transition-state theory on r²SCAN+rVV10 (no better than guessing on published processes) run on bare Ru(0001) vs. methylated a-SiO₂ as a SiOCH model (2.8 nm⁻² Si-CH₃, 1.4 nm⁻² OH), initial uptake of bis(ethylcyclopentadienyl)ruthenium after the inhibitor aniline (100 Pa; a full layer wherever it stays), gas-phase precursor at a pressure of 10 Pa (remark: this method missed its lab check on sticking probabilities; first steps on ideal surfaces, not a film's selectivity; one patch of a glass that a learned potential made; the limits are for a further step that takes 1 s or no time; the slab may have a lower form; this approach missed its lab check on selectivity; uptake on Ru(0001) may be too high; uptake on SiOCH is rough) finished: lower limit of log10 of the uptake rate on Ru(0001) over that on SiOCH (150 °C) = 18.8, upper limit of log10 of the uptake rate on Ru(0001) over that on SiOCH (150 °C) = 22.8